First-principles data

When a (001)-oriented B20 CoSi surface [P2_13, No. 198] (6.7-Å-thick slab) is calculated with GGA-PBE, the average distance from each atom to its closest neighbor is 2.304 Å, the film thickness t from the outermost nuclear positions is 5.124 Å and the shortest nearest-neighbor distance is 2.285 Å.
We ran GGA-PBE on the point defect In_Pb in nadorite (ClO2PbSb) (substituted fraction x = 1/6) (remark: doubtful) and found that its largest single-site spin moment (m_max) is 0.182 μ_B.
When a (110)-oriented rocksalt NSc surface [Fm-3m, No. 225] (6.3-Å-thick slab) is calculated with RPBE, the electron affinity (EA) is 1.97 eV.
We ran GGA-PBE on the (101) surface of Bi2O2Se [I4/mmm] (11.2 Å film) and found that its electron affinity (EA) is 3.24 eV.
When the (11-20) surface of Mg3ZnO4 [R-3m] (4.5 Å film) is calculated with DFT-LDA (remark: doubtful: it includes the strain energy of another functional's geometry), the surface energy σ is 2.47 J/m².
We ran HSE06 hybrid DFT on a neutral As vacancy in chalcopyrite MgSnAs2 [I-42d] (32-atom cell) (remark: doubtful) and found that its total spin magnetic moment of the cell is 1 μ_B.
When ordered PtGe0.25Si0.75 [Pm, No. 6] is calculated with GGA-PBE, the ΔEf is -0.61 eV atom⁻¹.
We ran rev-vdW-DF2 on Hf3S2Se2Te2 [C2/m, No. 12] and found that its ΔEf is -1.30 eV atom⁻¹.